{"formula": "SrMg2Sb2", "sg": "P-3m1", "xc": "r²SCAN+rVV10", "energy separation between the two highest valence bands [eV]": 0.00}
{"formula": "CuAu3ZnGa", "sg": "P21/m", "xc": "r2SCAN", "N_3d(E_F) of Cu in states/(eV·Cu atom)": 0.074, "N_5d(E_F) of Au in states/(eV·Au atom)": 0.065, "N_3d(E_F) of Zn in states/(eV·Zn atom)": 0.007, "N_4s(E_F) of Ga in states/(eV·Ga atom)": 0.12, "N_4p(E_F) of Ga in states/(eV·Ga atom)": 0.35}
{"formula": "Al9 Au4 La11", "sg": "No. 65", "xc": "r2SCAN", "bulk resistivity times mean free path along the axis where the product is largest [×10⁻¹⁶ Ω m²]": 60.4}
{"formula": "In1 Mg6 Zn6", "sg": "No. 71", "xc": "r2SCAN", "bandwidth of hyperbolic dispersion [eV]": 0.00, "mean ε2 over 800–2500 nm (interband only, no Drude term)": 76}
{"formula": "CaCl2", "sg": "P42/mnm", "xc": "r²SCAN+rVV10", "in-plane (ab) electron effective mass [m0]": 1.3, "electron m* (∥ c) [m0]": 0.64}
{"formula": "La2Rh2Sn", "sg": "P4/mbm", "xc": "r2SCAN", "enthalpy of formation [eV atom⁻¹]": -0.84}
{"formula": "Hg1 I6 Tl2 U1", "sg": "No. 1", "xc": "r²SCAN+U shifted to the HSE06 gap", "refractive index n at 36° from [010] (λ = 589 nm)": 2.10, "refractive index at 589 nm at 28° to the c axis": 2.20, "refractive index n at 54° from [010] (λ = 589 nm)": 2.21}
{"formula": "Sr2MnN3", "sg": "Cmce", "xc": "r2SCAN", "energy above the convex hull [meV/atom]": 8, "cohesive energy of the solid [eV atom⁻¹]": 4.45, "density [g/cm^3]": 4.87}
{"formula": "C1 O2 Zr6", "sg": "No. 162", "xc": "r2SCAN", "electric field gradient (EFG) V_zz at oxygen nuclei [×10²¹ V/m²]": -0.61, "asymmetry parameter of the electric field gradient at O": 0.00, "magnitude of e²qQ/h at the O site [MHz]": 0.378, "highest ν_NQR(O) [MHz]": 0.113}
{"formula": "Bi1 Pt6 Zn1", "sg": "No. 123", "xc": "r2SCAN", "electric field gradient (EFG) V_zz at zinc nuclei [×10²¹ V/m²]": -0.27, "asymmetry parameter of the electric field gradient at Zn": 0.00, "magnitude of e²qQ/h at the Zn site [MHz]": 0.791, "highest ν_NQR(Zn) [MHz]": 0.237, "electric field gradient (EFG) V_zz at bismuth nuclei [×10²¹ V/m²]": 11.4, "asymmetry parameter of the electric field gradient at Bi": 0.00}
{"formula": "Be2 F5 K1", "sg": "No. 5", "xc": "r2SCAN", "mean Bader charge on potassium atoms [e]": 0.92, "mean Bader charge on beryllium atoms [e]": 1.78, "mean Bader charge on fluorine atoms [e]": -0.90}
{"formula": "As2 Au1 Pd1 Sr2", "sg": "No. 187", "xc": "r2SCAN", "Bader volume averaged over Sr sites [Å^3]": 19.0, "Bader volume averaged over Pd sites [Å^3]": 24.8, "Bader volume averaged over Au sites [Å^3]": 27.7, "Bader volume averaged over As sites [Å^3]": 27.5}
{"formula": "Co2 Ni1 Ti6", "sg": "No. 69", "xc": "r2SCAN", "shortest Ti–Co distance [angstrom]": 2.59, "shortest Ti–Ni distance [angstrom]": 2.60}
{"formula": "H1 Ho1 Se1", "sg": "No. 187", "xc": "r2SCAN", "modulus of rigidity [GPa]": 71.1, "Young's modulus of elasticity [GPa]": 170, "lateral contraction ratio ν": 0.19, "density [g/cm^3]": 8.36, "incompressibility K [GPa]": 91.9, "universal anisotropy index (5G_V/G_R + K_V/K_R − 6)": 0.03}
{"formula": "Ac1 Bi1 O4", "sg": "No. 88", "xc": "r²SCAN with spin–orbit coupling", "r²SCAN bandgap including SOC [eV]": 1.62}
{"formula": "VW", "sg": "P21/m", "xc": "r2SCAN", "ε″ (interband, 3 eV)": 20, "ε″ (interband, 5 eV)": 21}
{"formula": "Ba8 Ga2 Pt1", "sg": "No. 12", "xc": "r²SCAN+rVV10", "DOS at the Fermi level [per eV per atom]": 0.63}
{"formula": "MgNi6Si4", "sg": "P-6m2", "xc": "r2SCAN", "cell volume per atom [Å³/atom]": 12.0}
{"formula": "As2 C1 Sc6", "sg": "No. 14", "xc": "r2SCAN", "N_3d(E_F) of Sc in states/(eV·Sc atom)": 0.73, "N_2p(E_F) of C in states/(eV·C atom)": 0.078, "N_4s(E_F) of As in states/(eV·As atom)": 0.006, "N_4p(E_F) of As in states/(eV·As atom)": 0.049}
{"formula": "Zr2WO4(PO4)2", "sg": "Pbcn", "xc": "r2SCAN", "energy separation between the two highest valence bands [eV]": 0.00}
{"formula": "LaY2Cu2", "sg": "P4/mbm", "xc": "r2SCAN", "electric field gradient (EFG) V_zz at copper nuclei [×10²¹ V/m²]": -4.61, "asymmetry parameter of the electric field gradient at Cu": 0.25, "magnitude of e²qQ/h at the Cu site [MHz]": 24.5, "highest ν_NQR(Cu) [MHz]": 12.4}
{"formula": "Ag2 As2 Ba1", "sg": "No. 139", "xc": "r2SCAN", "electric field gradient (EFG) V_zz at barium nuclei [×10²¹ V/m²]": 1.03, "asymmetry parameter of the electric field gradient at Ba": 0.00, "magnitude of e²qQ/h at the Ba site [MHz]": 5.88, "highest ν_NQR(Ba) [MHz]": 2.94, "electric field gradient (EFG) V_zz at silver nuclei [×10²¹ V/m²]": -0.85, "asymmetry parameter of the electric field gradient at Ag": 0.00}
{"formula": "Y2NiSi2", "sg": "C2/m", "xc": "r2SCAN", "cell volume per atom [Å³/atom]": 18.9}
{"formula": "Li6 O6 Rb1 Sb1", "sg": "No. 166", "xc": "r2SCAN", "shortest Li–O distance [angstrom]": 1.95, "shortest Sb–O distance [angstrom]": 2.02, "shortest Rb–Li distance [angstrom]": 2.97}